Simulation summary

m-hafnia, Zr on the Hf site, charge -1, spin 1/2, about C1 symmetry, nucleus: Hf with 7 O at 2.03 to 2.24 Å, 3.34 Å from the atom with the most spin by PBEsol on HSE06 geometries (remark: hardly checked against measurements for such a metal; the orbital term is left out, and may be large; the isotropic part lacks core polarization) => Hf-177 isotropic HFCC -4.30 MHz, ¹⁷⁷Hf anisotropic hyperfine parameter b (A∥ = a + 2b) 1.65 MHz